Within r2SCAN+rVV10, AgBr3 [R-3m] is found to have an energy offset between the first and second valence bands of 0.00 eV.

Sb2SeS2 [R-3m] was studied in r2SCAN+rVV10, where its energy offset between the first and second valence bands equals 0.53 eV.

Within DFT (r2SCAN), Li4(BH4)(NH2)3 [I2_13] is found to have an energy offset between the first and second valence bands of 0.00 eV.

Within r2SCAN+rVV10, Li3(SO3)(OH) [P2_1/m] is found to have an energy offset between the first and second valence bands of 0.35 eV.

Within DFT (r2SCAN), LuYO3 [Pnma] is found to have an energy offset between the first and second valence bands of 0.01 eV.

Within DFT (r2SCAN), Be2Sn2AsP3 [C2] is found to have an energy offset between the first and second valence bands of 0.05 eV.

C3H5N3O4S [P-1] was studied in r2SCAN+rVV10, where its energy offset between the first and second valence bands equals 0.02 eV.

NaLi2TlI4 [I-42m] was studied in r2SCAN+rVV10, where its energy offset between the first and second valence bands equals 0.81 eV.

K3IO5 [P4/nmm] was studied in DFT (r2SCAN), where its energy offset between the first and second valence bands equals 0.03 eV.

AgAlGeTe4 [I-4] was studied in r2SCAN+rVV10, where its energy offset between the first and second valence bands equals 0.00 eV.

C15H19NO2 [P-1] was studied in r2SCAN+rVV10, where its energy offset between the first and second valence bands equals 0.00 eV.

K2CaV2O7 [P-1] was studied in DFT (r2SCAN), where its energy offset between the first and second valence bands equals 0.02 eV.

Ba2Cd(BO3)2 [C2/m] was studied in DFT (r2SCAN), where its energy offset between the first and second valence bands equals 0.09 eV.

Pb2GeF8 [C2/m] was studied in DFT (r2SCAN), where its energy offset between the first and second valence bands equals 0.03 eV.

Y3BiO7 [Cmcm] was studied in DFT (r2SCAN), where its energy offset between the first and second valence bands equals 0.05 eV.

Within r2SCAN+rVV10, C5H13ClN2O2 [P2_1] is found to have an energy offset between the first and second valence bands of 0.00 eV.

C2H8N2O7V2Zn2 [P2_1] was studied in r2SCAN+U+rVV10, where its energy offset between the first and second valence bands equals 0.00 eV.

Within DFT (r2SCAN), Na6U2Mo4O21 [P-1] is found to have an energy offset between the first and second valence bands of 0.09 eV.

Within DFT (r2SCAN), NaSrBO3 [P21/c] is found to have an energy offset between the first and second valence bands of 0.00 eV.

K2SCl4 [I4/mmm] was studied in r2SCAN+rVV10, where its energy offset between the first and second valence bands equals 0.70 eV.

CsRbIn2Br8 [I-4] was studied in r2SCAN+rVV10, where its energy offset between the first and second valence bands equals 0.00 eV.

LaPr2SmO4Se3 [Amm2] was studied in DFT (r2SCAN), where its energy offset between the first and second valence bands equals 0.10 eV.

bismuth orthovanadate [Cmcm] was studied in DFT (r2SCAN), where its energy offset between the first and second valence bands equals 1.27 eV.

Within r2SCAN+rVV10, Tl2YGaCl6 [R-3] is found to have an energy offset between the first and second valence bands of 0.91 eV.

Within r2SCAN+rVV10, tin(IV) selenide [Ibam] is found to have an energy offset between the first and second valence bands of 0.00 eV.

Within r2SCAN+rVV10, CsSbSiS4 [P2_1/m] is found to have an energy offset between the first and second valence bands of 0.15 eV.

Within r2SCAN+rVV10, ZnBeTe2 [P-4m2] is found to have an energy offset between the first and second valence bands of 0.00 eV.

C16H14N4OS [P-1] was studied in r2SCAN+rVV10, where its energy offset between the first and second valence bands equals 0.03 eV.

Within DFT (r2SCAN), Li4PmDy3Se8 [R-3m] is found to have an energy offset between the first and second valence bands of 0.05 eV.

potassium hydroxide [Cmc2_1] was studied in DFT (r2SCAN), where its energy offset between the first and second valence bands equals 0.17 eV.

KTlBa2F8 [P2/m] was studied in DFT (r2SCAN), where its energy offset between the first and second valence bands equals 0.28 eV.

Within DFT (r2SCAN), Na2Li2SeS [P4mm] is found to have an energy offset between the first and second valence bands of 0.00 eV.